Calculated properties

At the HSE06 on r2SCAN geometries level, an H atom (neighbours Ga at 1.65 Å (which has 3 O), In at 1.88 Å (4 O); nearest O at 2.72 and 2.77 Å) at an O vacancy holding two H (charge +1; as two H on metals; the missing O was bonded to 2 In and 1 Ga; nearest metals Ga at 1.7 Å, In at 2.1 Å, Zn at 3.1 Å, In at 3.3 Å and Zn at 3.3 Å) in a-InGaZnO (In:Ga:Zn = 5:1:6) (remark: a learned potential made the glass; the structure isn't a minimum in HSE06; this form is never the stable one in HSE06) shows an isotropic part of the ¹H hyperfine tensor of 2.5 MHz, a smallest-magnitude principal value of the ¹H hyperfine tensor of -0.3 MHz, a second-strongest principal hyperfine coupling to the hydrogen-1 nucleus of 0.5 MHz and an A$_{max}$(¹H) (hyperfine principal value of largest magnitude) of 7.5 MHz.
At the GGA-PBEsol level, a 3-atom Pt cluster on Si(100)-(2×1):H with one H on each dimer atom (lowest form found, including any reaction with the surface) (remark: the same calculation in r2SCAN+rVV10 missed its lab check; may include a change of the surface itself; it reacts with the surface, and a lower structure may well be missing; the program warned about an electronic state) shows an E$_{bind}$ per atom, free-atom reference (positive = stable) of 5.99 eV.
At the PBEsol ΔSCF on r2SCAN+rVV10 geometries level, a C atom (bonded to O, and to Al of the surface) of intact adsorbed CO on clean Al(111) surface (coverage 0.91 per nm²) (remark: its lab check passed, but had no case like this) shows a C 1s BE (vs. E$_{F}$, one-point calibration to experiment) of 285.84 eV.
At the rev-vdW-DF2 level, the reaction Sc(Me-amd)* → Sc(CH3NC(CH3)NCH2)* + H* on Sc/Si-terminated ScSi(010) (axes c < a < b) (Me-amd: N,N'-dimethylacetamidinate) (remark: this method puts whole depositions too far uphill; the program warned about an electronic state) shows a ΔE of reaction with adsorbates at infinite separation of 0.11 eV.
At the transition-state theory on rev-vdW-DF2//r2SCAN+rVV10 level, CF3C2H4SH adsorbed on amorphous SiO$_{2}$ with 4.1 OH/nm² (1.45 nm² cell) (remark: not checked against measurements; one patch of a glass that a learned potential made; the slab has a lower form) shows an activation energy for molecular desorption from the Arrhenius equation at 250 °C of 0.57 eV, a log10[k$_{des}$,mol (s⁻¹)] at 150 °C of 10.5, a log10[k$_{des}$,mol (s⁻¹)] at 250 °C of 11.8 and a log10[k$_{des}$,mol (s⁻¹)] at 350 °C of 12.7.
According to r²SCAN, an O atom (bonded to 1 In, 1 Ga and 2 Zn at 1.84 to 2.16 Å) in amorphous InGaZnO$_{4}$ generated with a cooling rate of 270 K/ps (defect-free, quenched sample 5) (remark: such values missed their lab check; a learned potential made the glass) has a nuclear quadrupole coupling constant C_Q of ¹⁷O of -2.60 MHz and an electric-field-gradient (EFG) asymmetry η of 0.46.
At the r2SCAN+rVV10 level, the reaction O-H* + Hf(NMe2)4 → O-Hf(NMe2)3* + HNMe2 (Hf(NMe2)4 = tetrakis(dimethylamido)hafnium) on hydroxylated monoclinic ZrO$_{2}$($\bar{1}$11) with 4.5 bridging OH nm⁻² (1.33 nm² cell) (remark: not checked against measurements; the gaseous product is hardly bound there) shows an E(adsorbed products) − E(separated reactants) of -3.23 eV.
According to HSE06-D3(BJ)//r2SCAN+rVV10, the reaction N-H* + WF6 → N-WF5* + HF on amorphous Si$_{3}$N$_{4}$ film surface with NH$_{2}$ and NH site densities of 4.3 and 4.3 nm⁻², respectively (1.16 nm² cell) (remark: r2SCAN+rVV10 missed its lab check on barriers; its edge-sharing tetrahedra may be unusually reactive; one patch of a glass that a learned potential made; the saddle may be that of another motion; the slab has a lower form) has a ΔE‡ relative to the separated reactants of -0.64 eV.
At the r2SCAN+rVV10 on rescaled rev-vdW-DF2 geometries level, a layer of atomic O on the Ru(0001) surface (5.2 O atoms/nm²) (remark: the same calculation in rev-vdW-DF2 missed its lab check on pure metals) shows a mean adsorption energy per O atom (O taken from gaseous H2O minus H2, negative if exothermic) of -0.44 eV.
According to r2SCAN+rVV10, the reaction MoO2Cl2 → MoO2Cl* + Cl* at a full inhibitor layer of (dimethylamino)trimethylsilane (bound by SiMe3(NMe2) → SiC5H14N* + ½ H2; 1.8 per nm²), less one molecule per cell, on clean Pt(111) surface (1.67 nm² cell) (remark: an unconfirmed saddle) has a TS bond length of the reacting Mo–Cl pair of 3.44 Å, a TS bond length of the reacting Mo–Pt pair of 2.51 Å and a TS bond length of the reacting Cl–Pt pair of 2.31 Å.
At the scalar-relativistic PBE0 level, an isolated pair of neutral I and W atoms (lowest electronic state found, relative to the separate atoms) (remark: not checked against measurements; lacks spin-orbit coupling, which matters here) shows a V(r = 2 Å) of 2.000 eV, a V(r = 2.2 Å) of -1.423 eV and a V(r = 2.4 Å) of -2.756 eV.
According to rev-vdW-DF2//r2SCAN+rVV10, the reaction N-H* + Mo(NtBu)2(NMe2)2 → N-Mo(NtBu)2(NMe2)* + HNMe2 (Mo(NtBu)2(NMe2)2 = bis(tert-butylimido)bis(dimethylamido)molybdenum) on AlN(0001) with 3/4 ML NH$_{2}$ and 1/4 ML NH$_{3}$ on the top-layer Al atoms (1.00 nm² cell) (remark: r2SCAN+rVV10 missed its lab check on barriers; a lower path may exist; the polar slab has an unscreened field) has a ΔE‡ relative to the separated reactants of 0.48 eV.